First-principles data

According to DFT-HSE06, the C diffusion step along (NH)_O–Si⁴⁺–O in Si(110)/SiO₂ interface model B at a strain of -3.5% (around site 17, ∠Si–O–Si = 136° and 130°) has a formation energy relative to the atom in crystalline Si of 2.56 eV.
At the DFT-r2SCAN level, the H-decorated Σ7(123) GB in W (interstitial position 2) shows a segregation energy per defect of -1.00 eV, a boundary energy of 1.68 J/m² and an excess volume of 0.360 Å.
At the kinetic Monte Carlo on BEEF-vdW (VASP) level, chemisorbed oxygen on Ir(111) dosed at 450 K with 1 L of O₂ shows an oxygen coverage of 0.18 ML.
According to r²SCAN (CP2K, on a learned potential's structure, mesh ang: 28, transmission mesh ang: 130), a Σ5(310) grain boundary in Mo with O in hole 3 and O for its roomy atom and O for its tight atom has a specific resistance of 2.011 fΩ m².
According to r²SCAN (VASP, relaxed, k points: 4), Ga substituting for Ge in plane 3 (site 3, 2 Ge and 2 Si neighbors) at the a-Ti₀.₅₀(Si,Ge)0.50/Si₀.₅Ge₀.₅ interface, sample 10 has a segregation energy from the bulk of -0.31 eV, a shift of the electron barrier of 0.330 eV and a volume added by the dopant of -5.03 Å³.
According to HSE06 (VASP, on relaxed structures, arrangements: 3), Si hopping along Si³⁺-O-C(for Si⁴⁺) at a Si(110)/SiO2 interface, model D (across 32: Si-O-Si 178°) at +4.0% strain has a formation energy relative to the atom in crystalline Si of 2.40 eV.
At the HSE06 (VASP, on a learned potential's structure, fock grid: Normal) level, an elementary hydrogen diffusion step via P–Si⁴⁺–O around site 31 of the amorphous SiO₂ network (model E, substitutional P at one O position, 120° and 120° Si–O–Si angles) shows a migration barrier of 2.55 eV.
According to the mean of r²SCAN and BEEF-vdW, chemisorbed O on 1 ML Rh/Pt(111) after dosing 30 L of O₂ at 400 K has an adsorption energy of the last O atoms of -1.99 eV and a mean O adsorption energy of -2.23 eV.
At the LDA (CP2K, on a learned potential's structure, transmission mesh ang: 130) level, a Σ5(310) grain boundary in Cu with its roomy atom taken out shows a specific resistance of 0.344 fΩ m².
At the BEEF-vdW (Quantum ESPRESSO, free layers: 2, k points: 18, layers: 4) level, O/Mo(1 ML)/Ag/Au(111) shows a O adsorption energy at 1/4 ML of -4.77 eV.
At the r²SCAN (VASP, on a learned potential's structure, cutoff ev: 450, mesh ang: 45, semicore: True) level, the Mo Σ9(221) grain boundary shows a boundary energy of 2.297 J/m².
According to r²SCAN (our DFT code, on a learned potential's structure), a Σ5 (310) boundary in rhodium containing a substitutional chlorine impurity at the expanded site has a specific resistance of 0.761 fΩ m².
According to HSE06 + spin-orbit coupling, B for Si in plane 2 (site 1, with 1 Ge and 3 Si as neighbours) at a contact of amorphous Ti0.50(Si,Ge)0.50 on Si0.5Ge0.5, sample 13 has a segregation energy from the bulk of -0.43 eV and a shift of the electron barrier of 0.160 eV.
According to RPA (VASP, free layers: 2, layers: 4), oxygen on Pd(111) at +1.5% strain has a O adsorption energy at 1/4 ML of -1.36 eV and a O adsorption energy from 1/4 to 1/2 ML of -0.77 eV.
At the CCSD(T) at the basis limit level, the insertion of SiHCl into H3C-SiH3 shows an insertion barrier of 76.06 kJ/mol, a reaction energy of -191.36 kJ/mol and a singlet-triplet gap of the attacker of 148.18 kJ/mol.
According to LDA (CP2K, on a learned potential's structure), Ir Σ5(310) GB + C_i (site 1) + C_i (site 2) has a specific resistance of 1.087 fΩ m².
At the HSE06 (VASP, on a learned potential's structure, mesh: 2) level, Si migration along the Si⁰–Si²⁺–O path at the Si(001)/SiO₂ interface (model A, entry 38, Si–Si = 2.34 Å, ∠Si–O–Si = 143°) shows a formation energy relative to the atom in crystalline Si of 4.42 eV.
At the BEEF-vdW (VASP) level, O on the Rh(111) surface under -2% strain following a 10 L O₂ exposure at 450 K shows an adsorption energy of the last O atoms of -1.11 eV and a mean O adsorption energy of -1.60 eV.
At the r²SCAN (VASP, free layers: 2, k points: 12, layers: 4) level, chemisorbed O on 1 ML W/Mo(110) shows a O adsorption energy at 1/4 ML of -4.26 eV and a change in work function at 1/4 ML of -0.15 eV.
According to HSE06 + spin-orbit coupling, Al for Si in plane 3 (site 1, with 2 Ge and 2 Si as neighbours) at a contact of amorphous Ti0.62(Si,Ge)0.38 on Si0.5Ge0.5, sample 1 has a segregation energy from the bulk of -0.4 eV and a shift of the electron barrier of 0.446 eV.
According to BEEF-vdW (Quantum ESPRESSO, free layers: 2, k points: 12, layers: 4), adsorbed oxygen on a single-layer Co skin on Rh(111) (slab strained by -4%) has a O adsorption energy from 1/2 to 1 ML of -1.40 eV.
According to r²SCAN (VASP, free layers: 2, k points: 12, layers: 4), chemisorbed O on 1 ML Al/Ag(111) has a O adsorption energy at 1/4 ML of -4.61 eV and a upright O vibration at 1/4 ML of 346 cm⁻¹.
According to HSE06 (VASP, on relaxed structures, arrangements: 3, mesh: 1, relaxer: hse06, test path: True), Si hopping along N(for Si³⁺)-O-Si⁴⁺ at a Si(110)/SiO2 interface, model A (across 1: Si-O-Si 125°) at -0.1% strain has a migration barrier of 4.01 eV.
At the r²SCAN (VASP, unrelaxed, k points: 4) level, the phosphorus dopant replacing silicon at site 1 of atomic plane 3 (coordinated by 4 Si) at the interface between silicon and amorphous Ti₀.₃₃Si₀.₆₇, sample 3 shows a segregation energy from the bulk of -0.43 eV and a shift of the electron barrier of -0.740 eV.